| Formula | Case | Functional | Remark | Result |
|---|---|---|---|---|
| amorphous Si3N4 with 4.3 NH2 and 4.3 NH per 100 Å² of surface | reaction [C5H7O2]* + Ti(NMe2)4 → NMe2* + [C5H7O2]Ti(NMe2)3 (Ti(NMe2)4 = tetrakis(dimethylamido)titanium) at a full inhibitor layer of acetylacetone (enol) (bound by Hacac + NH2* → C5H7O2* + NH3; 3.4 per nm²), surface cell area 1.16 nm² | HSE06-D3(BJ)//r²SCAN+rVV10 | not checked against measurements; from a constrained structure, not a true saddle; its edge-sharing tetrahedra may be unusually reactive; one patch of a glass that a learned potential made; the slab has a lower form | transition-state energy (relative to the separated reactants) 5.06 eV; activation barrier (from the adsorbed state) 5.81 eV |
| organosilicate glass (SiCOH) with one methyl group to each Si (modelled as Si22C22O33H66) | reaction Si-CH3 + HF → Si-F + CH4 of one molecule with one Si-CH3 bond, at one 1.86 Å bond picked for a low transition state, with the attacked Si bonded to 2 O and 2 C, and the leaving C to 3 H and 1 Si at angles of 110°, 111° and 112° to the bond | r²SCAN+rVV10 | barely checked against measurements; the glass is a bond-switching model; probably about 0.2 eV too low, to judge by coupled cluster on molecules | transition-state energy (relative to the free gas and the empty glass) 1.22 eV; activation barrier (from the molecule's lowest state beside the bond) 1.75 eV |
| amorphous Ta2O5 surface with an OH density of 4.7 nm⁻² | reaction O-H* + HfCpCl3 → O-HfCl3* + CpH (HfCpCl3 = trichloro(cyclopentadienyl)hafnium), surface cell area 1.27 nm² | HSE06-D3(BJ)//r²SCAN+rVV10 | r2SCAN+rVV10 missed its lab check on barriers; one patch of a glass that a learned potential made; other bonds change too; the slab has a lower form | transition-state energy (relative to the separated reactants) -0.79 eV |
| amorphous SiO2 surface with an OH density of 4.1 nm⁻² | reaction [CHO2]* + MoO2Cl2 → Cl* + [CHO2]MoO2Cl at a full inhibitor layer of HCOOH (bound by HCOOH + OH* → CHO2* + H2O; 4.1 per nm²), less one molecule per cell,, surface cell area 1.45 nm² | ωB97M-V//r²SCAN+rVV10 | not checked against measurements; one patch of a glass that a learned potential made; the slab has a lower form | transition-state energy (relative to the separated reactants) 0.59 eV; activation barrier (from the adsorbed state) 1.65 eV; reaction energy (from the separated reactants to the adsorbed products) -0.24 eV; reaction energy (from the separated reactants to the separated products) 0.38 eV |
| amorphous HfO2 with 6.7 OH per nm² | reaction [C2H5O]* + MoCl5 → Cl* + [C2H5O]MoCl4 at a full inhibitor layer of ethanol (bound by EtOH + OH* → C2H5O* + H2O; 5.9 per nm²), 1.19 nm² cell | rev-vdW-DF2//r²SCAN+rVV10 | not checked against measurements; an unconfirmed saddle; one patch of a glass that a learned potential made | transition-state energy (relative to the separated reactants) 0.56 eV; activation barrier (from the adsorbed state) 1.19 eV |
| clean Mo(110) | reaction MoCl5 → MoCl4* + Cl* at a full inhibitor layer of trichloro(propyl)silane (bound by Si(nPr)Cl3 → SiC3H7* + 3 Cl*; 2.0 per nm²), less one molecule per cell,, surface cell area 1.54 nm² | r²SCAN+rVV10 | not checked against measurements; an unconfirmed saddle; the inhibitors move aside, over an unknown barrier; the reference layer relaxed to a lower form | transition-state energy (relative to the separated reactants) -5.11 eV; activation barrier (from the adsorbed state) 0.38 eV |
| clean W(110) | reaction Mo(CO)6 → Mo(CO)6* (between the inhibitors) at a full inhibitor layer of isopropanol (bound by iPrOH → C3H7O* + ½ H2; 4.0 per nm²), surface cell area 1.48 nm² | optB88-vdW//r²SCAN+rVV10 | not checked against measurements; the inhibitors move aside, over an unknown barrier; the top may be a constrained point on the way into the layer | transition-state energy (relative to the separated reactants) 0.93 eV; activation barrier (from the adsorbed state) 1.52 eV |
| bare Ru(0001) | reaction Hf(NMe2)4 → C8H23HfN4* + H* (by C-H scission; Hf(NMe2)4 = tetrakis(dimethylamido)hafnium) at a full inhibitor layer of benzaldehyde (bound by benzaldehyde → C7H5O* + ½ H2; 2.5 per nm²), less one molecule per cell,, 1.57 nm² cell | rev-vdW-DF2//r²SCAN+rVV10 | not checked against measurements | transition-state energy (relative to the separated reactants) 0.00 eV; activation barrier (from the adsorbed state) 0.69 eV; shift of the transition-state energy by the inhibitor (inhibited less uninhibited surface, each at its best site) 2.84 eV; reaction energy (from the separated reactants to the adsorbed products) -0.53 eV |
| amorphous Al2O3 surface with an OH density of 7.2 nm⁻² | reaction O-H* + MoO2Cl2 → O-MoO2Cl* + HCl at a full inhibitor layer of 1,2,4-triazole (bound by triazole + OH* → C2H2N3* + H2O; 2.7 per nm²), surface cell area 1.11 nm² | r²SCAN+rVV10 | not checked against measurements; from a constrained structure, not a true saddle; one patch of a glass that a learned potential made; the slab has a lower form | transition-state energy (relative to the separated reactants) -0.39 eV; activation barrier (from the adsorbed state) 0.98 eV |
| wurtzite CoO(0001) with 5.7 bridging OH per nm² (a model of cobalt's native oxide) | reaction O-H* + HfCl4 → O-HfCl3* + HCl at a full inhibitor layer of aniline (bound by aniline + OH* → C6H6N* + H2O; 3.6 per nm²), 1.40 nm² cell | HSE06-D3(BJ)//r²SCAN+rVV10 | not checked against measurements; a higher saddle may lie on the way; from a constrained structure, not a true saddle | transition-state energy (relative to the separated reactants) -1.78 eV; activation barrier (from the adsorbed state) 0.89 eV; shift of the transition-state energy by the inhibitor (inhibited less uninhibited surface, each at its best site) 0.92 eV |
| bare TiN(100) | reaction Ru(dmbd)(CO)3 → Ru(CO)3* + dmbd* (Ru(dmbd)(CO)3 = tricarbonyl(2,3-dimethylbutadiene)ruthenium) at a full inhibitor layer of pyridine (bound by pyridine → C5H4N* + ½ H2; 4.5 per nm²), 1.78 nm² cell | optB88-vdW//r²SCAN+rVV10 | not checked against measurements; from a constrained structure, not a true saddle | transition-state energy (relative to the separated reactants) 5.37 eV; shift of the transition-state energy by the inhibitor (inhibited less uninhibited surface, each at its best site) 6.29 eV |
| SrTiO3 in the amorphous state | reaction Ti-O + H2O → Ti-OH + H-O of one molecule with one Ti-O bond, at one 1.8 Å bond chosen for a low-energy saddle point, where the Ti under attack has 5 O neighbours and the leaving O has 1 Ti and 3 Sr, its other bonds lying at 100°, 100° and 106° to this one | r²SCAN on r²SCAN+rVV10 geometries | barely checked against measurements; a learned potential made the glass; other bonds change too; probably about 0.2 eV too low, to judge by coupled cluster on molecules; the search is unsure in glasses with a metal; the attacked bond doesn't fully break; a higher saddle may lie on the way | transition-state energy (relative to the free gas and the empty glass) -0.40 eV |
| clean Pt(111) | reaction [C5H6O2]H* + HfCl4 → [C5H6O2]HfCl3* + HCl at a full inhibitor layer of acetylacetone (enol) (bound by Hacac → C5H7O2* + ½ H2; 2.4 per nm²), surface cell area 1.67 nm² | rev-vdW-DF2//r²SCAN+rVV10 | not checked against measurements | transition-state energy (relative to the separated reactants) -0.15 eV; activation barrier (from the adsorbed state) 0.67 eV; reaction energy (from the separated reactants to the separated products) -0.11 eV |
| monoclinic ZrO2(-111), hydroxylated (4.5 bridging OH per nm²) | reaction [C2H5O]* + Ru(EtCp)2 → EtCp* + [C2H5O]Ru(EtCp) (Ru(EtCp)2 = bis(ethylcyclopentadienyl)ruthenium) at a full inhibitor layer of ethanol (bound by EtOH + OH* → C2H5O* + H2O; 4.5 per nm²), less one molecule per cell,, surface cell area 1.33 nm² | r²SCAN+rVV10 | not checked against measurements; a higher saddle may lie on the way; from a constrained structure, not a true saddle; the constraint may raise the top | transition-state energy (relative to the separated reactants) 3.01 eV; activation barrier (from the adsorbed state) 3.92 eV |
| clean Cu(111) | reaction HfCl4 → HfCl3* + Cl* at a full inhibitor layer of CF3COOH (bound by CF3COOH → C2O2F3* + ½ H2; 6.1 per nm²), surface cell area 1.48 nm² | rev-vdW-DF2//r²SCAN+rVV10 | not checked against measurements; the inhibitors move aside, over an unknown barrier; the top may be a constrained point on the way into the layer | transition-state energy (relative to the separated reactants) 1.88 eV; activation barrier (from the adsorbed state) 2.17 eV; shift of the transition-state energy by the inhibitor (inhibited less uninhibited surface, each at its best site) 2.52 eV |
| amorphous TiO2 with 4.1 OH per nm² | reaction [C5H7O2]* + MoCl5 → Cl* + [C5H7O2]MoCl4* at a full inhibitor layer of acetylacetone (enol) (bound by Hacac + OH* → C5H7O2* + H2O; 2.0 per nm²), 1.46 nm² cell | HSE06-D3(BJ)//r²SCAN+rVV10 | not checked against measurements; from a constrained structure, not a true saddle; one patch of a glass that a learned potential made; the constraint may raise the top | transition-state energy (relative to the separated reactants) -0.71 eV; activation barrier (from the adsorbed state) 0.42 eV |
| Si44N62H26 supercell representing amorphous SiN:H with 20 at% H | reaction Si-N + HF → Si-F + H-N of one molecule with one Si-N bond, a single typical 1.8 Å bond between the attacked Si (bound to 4 N) and the leaving N (bound to 3 Si, angles to the bond 113° and 140°) | PBE0-D3(BJ) on r²SCAN+rVV10 geometries | barely checked against measurements; the glass is a bond-switching model; probably about 0.2 eV too low, to judge by coupled cluster on molecules; the attacked bond doesn't fully break; a higher saddle may lie on the way | transition-state energy (relative to the free gas and the empty glass) 1.10 eV; activation barrier (from the molecule's lowest state beside the bond) 1.29 eV |
| amorphous hydrogenated silicon with 10 at.% hydrogen content (simulated as H12Si108) | reaction Si-H + HF → Si-F + H2 of one molecule with one Si-H bond, mean from a sample of 3 typical bonds | r²SCAN on r²SCAN+rVV10 geometries | barely checked against measurements; a learned potential made the glass; some cells of the glass have a lower form; probably about 0.2 eV too low, to judge by coupled cluster on molecules | transition-state energy (relative to the free gas and the empty glass) 1.41 eV |